DFT results

Formula & System & Theory & Remark & Mean high-frequency relative permittivity \\
\hline
polar orthorhombic (Pca21) Hf0.25Zr0.75O2 with Gd on 6.25% of the cation sites and compensating vacancies on 1.56% of the O sites & stress-free, one quasi-random Zr23Hf7Gd2O63 cell & PBEsol & not checked against measurements & 5.35 \\
tetragonal (P42/nmc) ZrO2 co-doped with 3.12 at.% Si and 3.12 at.% Ce (cation basis) & no applied stress, one SQS realization with cell contents Zr30SiCeO64 & r2SCAN+rVV10 & not checked against measurements & 5.12 \\
Hf0.5Zr0.5O2:Tm (Pca2₁, 6.25% cation-site substitution, 1.56% of O sites vacant for charge balance) & no applied stress, one SQS realization with cell contents Hf15Zr15Tm2O63 & LDA & not checked against measurements & 5.25 \\
monoclinic-phase ZrO2 (P21/c) with 3.12% of anion sites occupied by Se & Zr32O62Se2 supercell, cell shape and volume relaxed to zero stress & HSE06 & not checked against measurements & 4.81 \\
tetragonal (P42/nmc) HfO2 co-doped with 6.25 at.% Y and 3.12 at.% Mo (cation basis) & no applied stress, one SQS realization with cell contents Hf29Y2MoO64 & PBEsol & not checked against measurements; the tetragonal cell is distorted, and is tetragonal only on average; the cell is held, and may deform if free & 5.23 \\
Y/P co-substituted Hf0.5Zr0.5O2 (monoclinic, P21/c) with cation fractions of 3.12% and 3.12%, respectively & no applied stress, one SQS realization with cell contents Hf15Zr15YPO64 & LDA & not checked against measurements & 5.04 \\
polar o-Hf0.5Zr0.5O2 co-doped with cation-site Al (3.12%) and anion-site H (1.56%) & no applied stress, one SQS realization with cell contents Zr16Hf15AlO63H & r2SCAN+rVV10 & not checked against measurements & 4.88 \\
tetragonal (P42/nmc) HfO2 co-doped with 6.25 at.% Sc and 3.12 at.% Mo (cation basis) & no applied stress, one SQS realization with cell contents Hf29Sc2MoO64 & HSE06 & not checked against measurements; the tetragonal cell is distorted, and is tetragonal only on average & 4.48 \\